Computed values

Formula, Space group, Functional, Remark, net spin moment [μB per atom], observed
thiospinel CuIr2S4, -, PBE, -, 0.00, -
BaGeOTeS, P2_12_12_1, HSE06+D3, -, 0.00, -
RhBi3, Pnma, PBE, -, 0.00, -
HfAs2O7, R-3, HSE06, -, 0.00, -
HfSeS, P-3m1, r2SCAN+rVV10, -, 0.00, -
NaAgI2, Cmmm, r²SCAN, -, 0.00, -
Ni5O8, R-3m, PBE+U, -, 0.00, -
RbTlPb2Se6, P1, r²SCAN, -, 0.00, -
CaHg2Tl, Fm-3m, r²SCAN, -, 0.00, -
Ba3LaFeO5, R3m, r2SCAN+U, -, 0.00, -
Gd5CuBi3, P6_3/mcm, r2SCAN+rVV10, -, 4.42, -
SbAs3Te2S4, P2_1, r2SCAN+D4, -, 0.00, -
Na10Mn13P12, P-4m2, r²SCAN, the magnetic order is undecided, 0.14, -
ordered In0.5Al0.5Cl2, P2_1/c, r2SCAN+rVV10, -, 0.00, -
CsClO4, I4_1/amd, HSE06, -, 0.00, -
L12 Pt3Sn, Pm-3m, PBE, -, 0.00, -
Na2AgP, Cmcm, r²SCAN, -, 0.00, -
RbReF5, C2/m, r²SCAN, -, 0.00, -
LiSrAsO4, I-4, r²SCAN, -, 0.00, -
Zr3VAs5, P6_3/mcm, r²SCAN, -, 0.00, -
perovskite NaSbO3, Pnma, PBEsol, -, 0.00, -
ordered K0.5Na0.5AsTeO6, P-3, r2SCAN+rVV10, -, 0.00, -
ThCr2Si2-type PrCo2Si2, -, PBE, 4f moments left out, 0.00, -
La3PtAu2As3, P-6m2, r²SCAN, -, 0.00, -
FeAsO4, Pc, PBE, -, 0.00, -
CsMgInBi2, I-4m2, r2SCAN+rVV10, -, 0.00, -
Ca2CoFeO6, P-1, HSE06, -, 0.70, -
ordered CsSr0.5Ca0.5Cl3, Fm-3m, r2SCAN+rVV10, -, 0.00, -
YS2, P21/c, HSE06, -, 0.00, -
ScTiPt2, Fm-3m, PBE, -, 0.00, -
inverse spinel Co2VO4, Imma, r2SCAN+U, the magnetic order is undecided, 0.14, "Co2VO4 (spinel, Fd-3m): saturation moment per atom = 0.03 μB"
Fe3GeAs2, P-62m, r²SCAN, -, 0.39, -